First-principles data

Sc3Pt2 (P4/mbm, #127) was studied in r²SCAN+rVV10, where its density equals 8.97 g/cm3, its E_compound − E_competing phases equals 53 meV per atom, its crystal binding energy relative to isolated atoms equals 6.06 eV atom⁻¹ and its N(EF) equals 0.60 per eV per atom.
AgZnGaTe3 (Cm) was studied in r²SCAN, where its density equals 5.77 g/cm3, its E_compound − E_competing phases equals 17 meV per atom and its crystal binding energy relative to isolated atoms equals 2.73 eV atom⁻¹.
La3Au3Sb4 (I-43d, #220) was studied in r²SCAN, where its density equals 9.32 g/cm3, its E_compound − E_competing phases equals -69 meV per atom and its crystal binding energy relative to isolated atoms equals 4.31 eV atom⁻¹.
Within r²SCAN, Zn2SiS4 (I-4, #82) is found to have a density of 3.40 g/cm3, an E_compound − E_competing phases of 25 meV per atom and a crystal binding energy relative to isolated atoms of 3.64 eV atom⁻¹.
ullmannite-type PdSbS (P213) was studied in r²SCAN+rVV10, where its density equals 7.20 g/cm3, its E_compound − E_competing phases equals -57 meV per atom, its crystal binding energy relative to isolated atoms equals 3.90 eV atom⁻¹ and its N(EF) equals 0.35 per eV per atom.
CsVN2 (Fd-3m, #227) was studied in r²SCAN, where its density equals 4.89 g/cm3, its E_compound − E_competing phases equals -198 meV per atom and its crystal binding energy relative to isolated atoms equals 4.70 eV atom⁻¹.
In experiments on ZnO (P63mc), the cohesive energy is 728.18 kJ/mol (standard enthalpy of atomisation at 298 K). In experiments on ZnO (hexagonal (6mm), P63mc), the density is 5.68 g/cm³ (single crystal). Within r²SCAN, ZnO (F-43m) is found to have a density of 5.73 g/cm3, an E_compound − E_competing phases of 9 meV per atom and a crystal binding energy relative to isolated atoms of 3.78 eV atom⁻¹.
V2SiO5 (Fddd, #70) was studied in r²SCAN+U, where its density equals 3.88 g/cm3 and its E_compound − E_competing phases equals -11 meV per atom.
Within r²SCAN, GdMo2SiC (Cmcm, #63) is found to have a density of 7.92 g/cm3, an E_compound − E_competing phases of 18 meV per atom, a crystal binding energy relative to isolated atoms of 5.97 eV atom⁻¹ and a N(EF) of 0.44 per eV per atom.
RhCu2Al7 (P4/mnc, #128) was studied in r²SCAN, where its density equals 4.64 g/cm3, its E_compound − E_competing phases equals 9 meV per atom, its crystal binding energy relative to isolated atoms equals 4.24 eV atom⁻¹ and its N(EF) equals 0.23 per eV per atom.
RaCu2O2 (I4_1/amd, #141) was studied in r²SCAN, where its density equals 7.32 g/cm3, its E_compound − E_competing phases equals -19 meV per atom and its crystal binding energy relative to isolated atoms equals 4.41 eV atom⁻¹.
Within r²SCAN, NiHf2N2 (I4/mmm) is found to have a density of 12.65 g/cm3, an E_compound − E_competing phases of -23 meV per atom, a crystal binding energy relative to isolated atoms of 6.99 eV atom⁻¹ and a N(EF) of 0.33 per eV per atom.